First-principles data

We ran r²SCAN on HSE06 geometries on Al on Hf's site next to Sc on Hf's site in HfO2 (Pca21) (charge -1, spin 1/2, about C1 symmetry, nucleus: Hf with 7 O at 2.03 to 2.29 Å, 2.29 Å from the atom with the most spin) (remark: this charge is never the stable one; the electron may be partly the host's own; the isotropic part lacks core polarization) and found that its ¹⁷⁷Hf isotropic hyperfine parameter a_iso is -9.24 MHz and its ¹⁷⁷Hf anisotropic hyperfine parameter b (A∥ = a + 2b) is -0.22 MHz.